DFT results

[GGA-PBEsol] Nb8Ta3AlMo4 (Pm-3m, #221): cell volume per atom = 16.8 Å³/atom
[rSCAN] TiMo3C2N2 (P-6m2), neutral Mo vacancy (next to 3 C and 3 N), 32-atom cell: electronic density of states near the Fermi level (within about 0.4 eV) = 0.391 states/eV per atom
[HSE] (001) Ti2MoGe6 surface (C222, #21), 6.7 Å film: computed VBM–CBM gap = 0.00 eV
[HSE] (010) Ca5ZnO6 surface (C2/m, #12), 10.0 Å film: computed VBM–CBM gap = 3.15 eV